{"formula": "GaAl", "sg": "I41/amd", "xc": "DFT (r2SCAN)", "interband contribution to ε_2 at 0.5 eV": 143, "interband contribution to ε_2 at 0.75 eV": 80, "interband contribution to ε_2 at 1 eV": 59, "interband contribution to ε_2 at 1.25 eV": 29, "interband contribution to ε_2 at 1.5 eV": 39, "interband contribution to ε_2 at 2 eV": 22}
{"formula": "Ca₂PtCu", "sg": "Amm2, #38", "xc": "DFT (r2SCAN)", "interband contribution to ε_2 at 0.5 eV": 16, "interband contribution to ε_2 at 0.75 eV": 17, "interband contribution to ε_2 at 1 eV": 19, "interband contribution to ε_2 at 1.25 eV": 20, "interband contribution to ε_2 at 1.5 eV": 19, "interband contribution to ε_2 at 2 eV": 13}
{"formula": "Sc₈P₃OS₄", "sg": "R-3m, #166", "xc": "DFT (r2SCAN)", "interband contribution to ε_2 at 3 eV": 5.7, "interband contribution to ε_2 at 5 eV": 7.3}
{"formula": "V5WMo2", "sg": "Pbam", "xc": "DFT (r2SCAN)", "interband contribution to ε_2 at 0.5 eV": 108, "interband contribution to ε_2 at 0.75 eV": 84, "interband contribution to ε_2 at 1 eV": 69, "interband contribution to ε_2 at 1.25 eV": 52, "interband contribution to ε_2 at 1.5 eV": 42, "interband contribution to ε_2 at 2 eV": 31}
{"formula": "Ta₂VB₂", "sg": "P4/mbm, #127", "xc": "DFT (r2SCAN)", "interband contribution to ε_2 at 0.5 eV": 44, "interband contribution to ε_2 at 0.75 eV": 39, "interband contribution to ε_2 at 1 eV": 38, "interband contribution to ε_2 at 1.25 eV": 30, "interband contribution to ε_2 at 1.5 eV": 26, "interband contribution to ε_2 at 2 eV": 22}
{"formula": "CsPd₂Cl₈", "sg": "P2/m, #10", "xc": "r2SCAN+rVV10", "interband contribution to ε_2 at 0.5 eV": 2.1, "interband contribution to ε_2 at 0.75 eV": 1.6, "interband contribution to ε_2 at 1 eV": 1.4, "interband contribution to ε_2 at 1.25 eV": 1.7, "interband contribution to ε_2 at 1.5 eV": 2.3, "interband contribution to ε_2 at 2 eV": 4.4}
{"formula": "Mg₂In₂Ga₁₅", "sg": "R-3m, #166", "xc": "DFT (r2SCAN)", "interband contribution to ε_2 at 3 eV": 10, "interband contribution to ε_2 at 5 eV": 2.1}
{"formula": "Sc₅Sb₄S", "sg": "I4/mmm, #139", "xc": "DFT (r2SCAN)", "interband contribution to ε_2 at 3 eV": 12, "interband contribution to ε_2 at 5 eV": 7.2}
{"formula": "Zr₃Ni₂₀B₆", "sg": "Fm-3m, #225", "xc": "DFT (r2SCAN)", "interband contribution to ε_2 at 0.5 eV": 45, "interband contribution to ε_2 at 0.75 eV": 59, "interband contribution to ε_2 at 1 eV": 34, "interband contribution to ε_2 at 1.25 eV": 28, "interband contribution to ε_2 at 1.5 eV": 31, "interband contribution to ε_2 at 2 eV": 23}
{"formula": "Zr₃AuAl₃", "sg": "Cmcm, #63", "xc": "DFT (r2SCAN)", "interband contribution to ε_2 at 3 eV": 11, "interband contribution to ε_2 at 5 eV": 9.1}
{"formula": "TiTaC", "sg": "C2/m, #12", "xc": "DFT (r2SCAN)", "interband contribution to ε_2 at 3 eV": 15, "interband contribution to ε_2 at 5 eV": 12}
{"formula": "RhPd₃Sb₂", "sg": "C2/m, #12", "xc": "DFT (r2SCAN)", "interband contribution to ε_2 at 3 eV": 11, "interband contribution to ε_2 at 5 eV": 7.1}